PBEsol run on TiCo2Pt (P4/mmm, tetragonal), -0.75% (001) biaxial strain (remark: doubtful: the cells may be in different spin or electronic states, so their differences needn't come from the stated change) finished: lowest optical phonon at the zone centre (negative if imaginary) = 167.2 cm⁻¹
SevenNet-l3i5 (machine-learned potential) run on YFe2SiP (I4mm, tetragonal) finished: lowest optical phonon at the zone centre (negative if imaginary) = 152.2 cm⁻¹
HSE06 run on CaCd3O4 (Pm-3m, cubic) finished: lowest optical phonon at the zone centre (negative if imaginary) = 102.9 cm⁻¹
r²SCAN run on Ac4N2Te3 (C2/m, monoclinic) finished: lowest optical phonon at the zone centre (negative if imaginary) = 48.05 cm⁻¹, mean electronic relative permittivity = 7.082, long-wavelength refractive index (mean over directions) = 2.661
r²SCAN run on In4N3P (Pm, monoclinic) finished: lowest optical phonon at the zone centre (negative if imaginary) = 62.91 cm⁻¹
PBEsol run on WP2 (Cmc2_1, orthorhombic), -2% (100) biaxial strain finished: lowest optical phonon at the zone centre (negative if imaginary) = 169.9 cm⁻¹
PBEsol run on MgSc2Au (Fm-3m, cubic) finished: lowest optical phonon at the zone centre (negative if imaginary) = 78.81 cm⁻¹
optPBE-vdW run on C3S2 (Cmce, orthorhombic) finished: lowest optical phonon at the zone centre (negative if imaginary) = 24.76 cm⁻¹
PBEsol run on Rb2CdGeS4 (I-4, tetragonal), using the K2CdGeS4 cell parameters finished: lowest optical phonon at the zone centre (negative if imaginary) = 41.24 cm⁻¹, mean electronic relative permittivity = 4.778, long-wavelength refractive index (mean over directions) = 2.186, birefringence (extraordinary less ordinary index) = -0.115
PET-OMat-S+D3(BJ) (machine-learned potential) run on W2S3Te (P3m1, trigonal), +2% [11-20] uniaxial strain finished: lowest optical phonon at the zone centre (negative if imaginary) = 24.20 cm⁻¹
PET-OMat-S (machine-learned potential) run on chalcopyrite CuBSe2, -4.5% (100) biaxial strain, out-of-plane dimension fixed finished: lowest optical phonon at the zone centre (negative if imaginary) = 47.01 cm⁻¹
r²SCAN run on Ag2SnPbBr6 (Cm, monoclinic), +2% (001) biaxial strain, out-of-plane dimension fixed finished: lowest optical phonon at the zone centre (negative if imaginary) = 15.92 cm⁻¹, mean electronic relative permittivity = 3.833, long-wavelength refractive index (mean over directions) = 1.958
PBEsol run on ZrRhPdAu (Pmmm, orthorhombic), uniaxial strain ∥ [010]: +1.6%, transverse dimensions constant finished: lowest optical phonon at the zone centre (negative if imaginary) = 117.0 cm⁻¹
PBEsol run on Co4NbV3 (I4/mmm) finished: lowest optical phonon at the zone centre (negative if imaginary) = 92.37 cm⁻¹
PBEsol run on InPS2Se2 (C2) finished: lowest optical phonon at the zone centre (negative if imaginary) = 49.63 cm⁻¹, mean electronic relative permittivity = 6.973, long-wavelength refractive index (mean over directions) = 2.641
PET-OMat-S (machine-learned potential) run on linzhiite (FeSi2), -2% [001] uniaxial strain finished: lowest optical phonon at the zone centre (negative if imaginary) = 219.9 cm⁻¹
r2SCAN+D3(BJ) run on KB3S5 (P1) finished: lowest optical phonon at the zone centre (negative if imaginary) = 76.58 cm⁻¹, mean electronic relative permittivity = 4.176, long-wavelength refractive index (mean over directions) = 2.043
r²SCAN run on cubic perovskite SrFeO3 (Pm-3m), +3% biaxial strain in the (110) plane, other dimensions held finished: lowest optical phonon at the zone centre (negative if imaginary) = 94.27 cm⁻¹
PET-OMat-S (machine-learned potential) run on TiS (P63/mmc), +1.5% shear strain between [11-20] and [1-100] finished: lowest optical phonon at the zone centre (negative if imaginary) = 225.1 cm⁻¹
PBEsol run on Ga5PSb4 (Imm2, orthorhombic) finished: lowest optical phonon at the zone centre (negative if imaginary) = 47.60 cm⁻¹, mean lattice thermal conductivity at 300 K = 14.09 W/(m K), mean lattice thermal conductivity at 300 K with a single isotope of each element = 14.30 W/(m K)
PBEsol run on TiNb2GaC3 (R3m) finished: lowest optical phonon at the zone centre (negative if imaginary) = 36.86 cm⁻¹
r²SCAN run on Zn4SSe2Te (I-42m, tetragonal) finished: lowest optical phonon at the zone centre (negative if imaginary) = 70.57 cm⁻¹, mean electronic relative permittivity = 6.586, long-wavelength refractive index (mean over directions) = 2.566
PET-OMAD-S (machine-learned potential) run on VNb4 (R-3m, rhombohedral) finished: lowest optical phonon at the zone centre (negative if imaginary) = 124.2 cm⁻¹
PBEsol run on ScZrRhCu (F-43m) finished: lowest optical phonon at the zone centre (negative if imaginary) = 88.10 cm⁻¹